First-principles data

[rev-vdW-DF2] dissociation of adsorbed BH3 into adsorbed BH2 and H on O-precovered Mo(110) (8.0 O atoms per nm²), 1.12 nm² surface supercell (remark: this method missed its lab check on clean surfaces' barriers): reverse activation energy relative to the separately adsorbed products = 0.43 eV, coverage-induced shift of the transition-state energy from its clean-surface value, both relative to the gas phase = 0.76 eV